DFT (PBE) run on PdNiGe₂ (P2₁/m), +1.5% biaxial strain in the (010) plane finished: longest center-to-vertex distance in the Pd coordination polyhedron = 2.972 Å, perpendicular strain ε_⊥ along the (010) normal = -2.417 %
DFT (PBE) run on HfPdSi (Pnma) finished: longest center-to-vertex distance in the Pd coordination polyhedron = 3.132 Å
r2SCAN meta-GGA run on Pd₂GeIn (C222), at 2.5 GPa finished: longest center-to-vertex distance in the Pd coordination polyhedron = 2.996 Å, relative volume change = -2.249 %
DFT (PBE) run on Mg4PdZn (C2/m), +1% uniaxial strain along [010] finished: longest center-to-vertex distance in the Pd coordination polyhedron = 2.773 Å
DFT (PBE) run on PdNi6AuIn4 (Pmm2) finished: longest center-to-vertex distance in the Pd coordination polyhedron = 2.596 Å
DFT (PBEsol) run on TiPdSi2 (P21/m), +2.4% biaxial strain in the (100) plane finished: longest center-to-vertex distance in the Pd coordination polyhedron = 2.675 Å, perpendicular strain ε_⊥ along the (100) normal = -2.628 %
DFT (PBEsol) run on PtPdGe2 (P21/m), -1.5% uniaxial strain along [010] finished: longest center-to-vertex distance in the Pd coordination polyhedron = 2.985 Å, mean strain normal to the load axis = 0.601 %
DFT (PBEsol) run on Co₃Pd (Imm2) finished: longest center-to-vertex distance in the Pd coordination polyhedron = 2.569 Å
DFT (PBE) run on PdAu3 (C2/m), +0.8% biaxial strain in the (100) plane finished: longest center-to-vertex distance in the Pd coordination polyhedron = 2.989 Å, perpendicular strain ε_⊥ along the (100) normal = -0.942 %
DFT (PBEsol) run on Pt₃Pd₃GeSi₂ (Amm2) finished: longest center-to-vertex distance in the Pd coordination polyhedron = 2.838 Å
DFT (PBE) run on Pd₃Nb₂S₈ (Pbam) finished: longest center-to-vertex distance in the Pd coordination polyhedron = 2.547 Å
r2SCAN meta-GGA run on Ti₃PdSi₄ (Pm), +1% biaxial strain in the (001) plane finished: longest center-to-vertex distance in the Pd coordination polyhedron = 2.854 Å, perpendicular strain ε_⊥ along the (001) normal = -1.445 %